Simulation summary

crystal & theory & electronic density of states near the Fermi level (within about 0.2 eV) [states/eV per atom] & ⟨v_F⟩ [10⁵ m/s] & Voigt–Reuss–Hill shear modulus [GPa] & Young's modulus (Voigt–Reuss–Hill average) [GPa] & elastic tensor component C11 [GPa] & elastic tensor component C12 [GPa] & experiment \\
\hline
face-centered cubic Pd & DFT-PBEsol & 2.122 & 2.970 & 55.57 & 152.9 & 246.5 & 184.0 & shear modulus 48 GPa (fcc, 293 K), Young's modulus 124 GPa (fcc), C11 224 GPa (single crystal, 298 K), C12 176.1 GPa (fcc) \\